Ti₂Ni₃PdAl₂ [P4̄m2, #115] by r²SCAN -> nearest neighbours (Ti–Ni) 2.53 Å, nearest neighbours (Ni–Al) 2.56 Å, nearest neighbours (Pd–Al) 2.60 Å
TaV₂Pd₈ [C2/m, #12] by r²SCAN -> nearest neighbours (V–Pd) 2.65 Å, nearest neighbours (Pd–Pd) 2.72 Å, nearest neighbours (Ta–Pd) 2.74 Å
YRu₂SiP [I4mm, #107] by r²SCAN -> nearest neighbours (Ru–P) 2.33 Å, nearest neighbours (Ru–Si) 2.37 Å, nearest neighbours (Y–Ru) 3.11 Å
MnO(SO4) [C2/c] by r²SCAN+U -> nearest neighbours (S–O) 1.48 Å, nearest neighbours (Mn–O) 1.78 Å
Hf2Co2Zn3 [C2/m] by r²SCAN -> nearest neighbours (Co–Co) 2.19 Å, nearest neighbours (Co–Zn) 2.40 Å, nearest neighbours (Hf–Co) 2.58 Å
Ba₃Ga₄Si₂ [C2/m, #12] by r²SCAN -> nearest neighbours (Ga–Ga) 2.47 Å, nearest neighbours (Ga–Si) 2.48 Å, nearest neighbours (Ba–Ga) 3.54 Å, nearest neighbours (Ba–Si) 3.54 Å
C₆H₈N₂OS [P2₁/c, #14] by r²SCAN+rVV10 -> nearest neighbours (H–N) 1.02 Å, nearest neighbours (C–H) 1.08 Å, nearest neighbours (C–O) 1.21 Å, nearest neighbours (C–N) 1.34 Å, nearest neighbours (C–S) 1.67 Å
V₆MoSi [Pm3̄, #200] by r²SCAN -> nearest neighbours (V–V) 2.36 Å, nearest neighbours (V–Si) 2.65 Å, nearest neighbours (V–Mo) 2.66 Å
Cu₅Si₂ [Cmcm, #63] by r²SCAN -> nearest neighbours (Cu–Si) 2.32 Å
AsIO5 [Cc] by r²SCAN -> nearest neighbours (As–O) 1.68 Å, nearest neighbours (I–O) 1.75 Å
YNbRu2 [P4/mmm] by r²SCAN -> nearest neighbours (Nb–Ru) 2.72 Å, nearest neighbours (Y–Ru) 2.97 Å
Sc6Ge2BiSe3 [C2/m] by r²SCAN -> nearest neighbours (Sc–Ge) 2.69 Å, nearest neighbours (Sc–Se) 2.72 Å, nearest neighbours (Sc–Bi) 2.88 Å